* Pt3Au [C2/m, no. 12], silver replacing gold (Ag_Au), site fraction 1/9: SG4 (remark: doubtful: it includes the strain energy of another functional's geometry) ΔE_sub -0.20 eV
* Pt3Se4 [I4_1/amd, no. 141], antimony replacing platinum (Sb_Pt) (6-fold site), site fraction 1/12: DFT (LDA) (remark: doubtful: it includes the strain energy of another functional's geometry) ΔE_sub 1.12 eV
* Cs2MoBr6 [Fm-3m, no. 225], indium replacing molybdenum (In_Mo), site fraction 1/4: DFT (r2SCAN) ΔE_sub -0.60 eV
* Ti3Si [Pm-3n, no. 223], niobium replacing titanium (Nb_Ti), site fraction 1/24: DFT-PBEsol ΔE_sub 0.06 eV